{"formula": "hexagonal lanthanum oxide", "case": "La-site Ni, charge -2, spin 1/2, about C1 symmetry, nucleus: Ni with 3 O at 1.94 to 2.10 Å and 2 La at 3.00 to 3.02 Å, part of the defect and with the most spin", "xc": "r2SCAN on HSE06 geometries", "remark": "not checked against measurements", "CQ(⁶¹Ni) [MHz]": 47.0}